C10H8Br2Cl2N2Pt in P-1 | PET-MAD-S 1.6+D3(BJ) (machine-learned potential) (remark: without LO-TO splitting) | ω_max(Γ): 3209 cm⁻¹
MnMoAs2 in Pmn21, +−+− spin arrangement | r2SCAN meta-GGA (remark: doubtful) | energy relative to the ferromagnetically initialized state: 220.6 meV per Mn atom
Mg5RhCu in P4/mmm, in the Mg5RhAg lattice | r2SCAN meta-GGA | average distance from each atom to its closest neighbor: 2.769 Å | average of the 12 shortest interatomic distances from the Cu site: 3.039 Å
ordered In0.5Ga0.5F3 in R-3 | MN15-L | conduction-band effective mass: 0.45 m_e